DFT results

DFT-PBEsol run on FePd₃Au (C2/c) finished: a-axis lattice constant = 4.741 angstrom, lattice parameter b = 13.70 angstrom, unit-cell edge length c = 4.742 angstrom, ρ_calc = 13.03 g/cm3, average distance from each atom to its closest neighbor = 2.707 angstrom, lattice parameter β (conventional cell) = 108.8 °
DFT-r2SCAN run on 1T-TaS₂, Pt on the Ta site (PtTa), 1 of 9 replaced (remark: doubtful: it includes the strain energy of another functional's geometry) finished: ΔE_sub = 2.90 eV
r2SCAN+rVV10+SOC run on Sr₃BiO₆ (R3̄) finished: density of states N(E) averaged over approximately E_F ± 0.4 eV = 0.968 states/eV per atom
DFT-r2SCAN run on CrNi₅ (P6̄2m), (101̄0) facet, film 11.0 angstroms in thickness finished: calculated electronic band gap = 0.00 eV
DFT-HSE06 run on HgInPSe (R3m) finished: calculated electronic band gap = 0.59 eV
DFT-r2SCAN run on AgAl (P4/mmm) finished: calculated electronic band gap = 0.00 eV
DFT-r2SCAN run on Mg₂YCu₂Ge₂ (R3̄m), In on the Ge site (InGe), 1 of 8 replaced finished: ΔE_sub = 0.86 eV
DFT-HSE06 run on Ta₂WMo (F4̄3m), neutral missing W atom (VW), 32-atom supercell finished: density of states N(E) averaged over approximately E_F ± 0.4 eV = 0.685 states/eV per atom
DFT-PBEsol run on NbMnRh6 (P4/mmm), neutral Rh vacancy (site 2 of 2), 32-atom cell, from the pure elements finished: formation energy = 2.60 eV
r2SCAN+D3(BJ) run on WMoSe₂Te₂ (Cm) finished: formation enthalpy = -0.43 eV/atom
TM run on Ti2MnTe6 (C2/m) (remark: doubtful: it includes the strain energy of another functional's geometry) finished: formation enthalpy = -0.58 eV/atom
DFT-PBEsol run on Al3AsSb2 (P63mc), neutral Al vacancy (next to 3 As and 1 Sb), 48-atom cell, from the pure elements (remark: doubtful) finished: formation energy = 2.97 eV